3C-silicon carbide [F-43m, cubic], pair made of an O-on-C substitution and a C monovacancy, 3C polytype, charge +1, spin 1/2, about Cs symmetry, nucleus: C with 4 Si at 1.87 to 2.02 Å, 3.42 Å from the atom with the most spin, mean of 2 alike / DD-PBE0 on HSE06 geometries / carbon-13 contact hyperfine coupling: 39.6 MHz / b(¹³C) (where A∥ = a + 2b): 4.78 MHz / net unpaired spin inside the atomic Voronoi polyhedron: 0.050 electrons